Simulation summary

Compound & System & Functional & Remark & ⁷¹Ga quadrupole coupling constant (C_Q) [MHz] \\
\hline
a-InGaZnO$_{4}$ (low density, 5.53 g/cc) & Ga atom (bonded to 4 O; 3.66 Å from the defect) at an O vacancy (charge +2; the missing O was bonded to 1 In, 2 Ga and 1 Zn; nearest metals Ga at 2.1 Å, Ga at 2.2 Å, In at 2.5 Å, Zn at 2.8 Å and Ga at 3.7 Å) & HSE06 on r2SCAN geometries & such values missed their lab check; a learned potential made the glass; the sign means little, as η is near 1 & -20.1 \\